In₄Se₃S (space group Pm)
functional: sX-LDA
computed widest DOS gap near the Fermi level EF: 0.900 eV
computed highest occupied to lowest unoccupied eigenvalue gap: 0.900 eV

HgZn7S7Te (space group Pm)
functional: GGA-PBEsol
computed widest DOS gap near the Fermi level EF: 0.481 eV
computed highest occupied to lowest unoccupied eigenvalue gap: 0.481 eV